We ran r2SCAN+U on lithium cobalt manganese oxide (LiCoMnO4) (Imma) and found that its total magnetic moment per atom is 0.00 μB per atom.
When Th3Ni5 intermetallic (P-62m) is calculated with r2SCAN, the absorptive part of the interband relative permittivity at 0.5 eV is 102, the absorptive part of the interband relative permittivity at 0.75 eV is 41, the absorptive part of the interband relative permittivity at 1 eV is 40, the absorptive part of the interband relative permittivity at 1.25 eV is 31, the absorptive part of the interband relative permittivity at 1.5 eV is 24 and the absorptive part of the interband relative permittivity at 2 eV is 22.
When yttrium scandium platinum silicide (Y2ScPt3Si4) (P-4m2) is calculated with r2SCAN, the Fermi-level density of states is 0.33 per eV per atom.
When MnAu5 intermetallic (P4/mmm) is calculated with r2SCAN, the ε′(633 nm) is -12 and the absorptive part ε2 of the complex permittivity for 633 nm light is 6.4.
When Ba2Sc2Ge2O (I4/mmm) is calculated with r2SCAN+rVV10, the formation energy per atom is -1.58 eV atom⁻¹.
When MnPu2N2Te2 (C2/m) is calculated with r2SCAN, the DOS at EF with SOC is 0.33 per eV per atom.
When protactinium bromide (PaBr11) (P-1) is calculated with r2SCAN+rVV10, the bulk-to-shear modulus ratio is 2.50, the longitudinal elastic wave velocity (vl) is 2.02 km/s, the transverse sound velocity is 1.03 km/s, the Debye velocity is 1.16 km/s, the ΘD is 105 K and the κL,min is 0.21 W/m·K.
We ran r2SCAN on Li4GeIrO6 (C2) and found that its mean Ir spin magnetic moment including the spin polarization it induces is 1 μ_B.
We ran r2SCAN+rVV10 on silver chromium telluride (Ag2CrTe4) (Imma) and found that its volume per atom is 27.5 Å3/atom.
We ran r2SCAN on Mg2Ir5B2As (P4/mbm) and found that its ε′(633 nm) is 6.1 and its absorptive part ε2 of the complex permittivity for 633 nm light is 18.
We ran r2SCAN on Ag2P2O7 (C2/c) and found that its total magnetic moment per atom is 0.00 μB per atom.
When IrPd4In5 intermetallic (P4/mmm) is calculated with r2SCAN, the unscreened intraband plasma energy is 6.40 eV, the lowest plasmon energy is 11.82 eV, the plasmonic quality factor −ε1/ε2 at 633 nm is 0.37, the solar energy absorption of an opaque layer is 35 %, the visible transmittance T_vis at a film thickness of 10 nm is 43 % and the width of the hyperbolic region is 0.00 eV.
When Ca2PtAu intermetallic (Fm-3m) is calculated with r2SCAN, the absorptive part of the interband relative permittivity at 3 eV is 6.5 and the absorptive part of the interband relative permittivity at 5 eV is 4.1.
We ran r2SCAN on LaRh5Si2 (Immm) and found that its mean atoms-in-molecules (AIM) charge on La is 1.61 e, its mean atoms-in-molecules (AIM) charge on Rh is -0.72 e and its mean atoms-in-molecules (AIM) charge on Si is 0.99 e.
We ran HSE06 on potassium copper mercury bromide (K2Cu2HgBr6) (C2/m) and found that its calculated bandgap energy is 1.26 eV.
We ran r2SCAN+rVV10 on lead hafnium bromide (PbHfBr6) (C2/m) and found that its me* (6° from [101]) is 0.77 mₑ, its me* (7° from [10−1]) is 1.5 mₑ and its me*[010] is 11 mₑ.